1. Tl3BaCl5 (I4/mmm, No. 139): r²SCAN volume 30 Å³/atom